Computed values

* oxygen vacancy (V_O) in the vicinity of the GeO$_2$/Ge(001) interface, 1.9 Å into the amorphous GeO2 from interface 1, total charge 0, reaction: Ge-Ge + H2O → Ge-OH + H-Ge: HISS (remark: one path at one site in one model; may include a change elsewhere in the stack; the products have a lower arrangement; not checked against measurements) E$_{FS}$ − E(site⁰) − E(H$_2$O, gas) 0.59 eV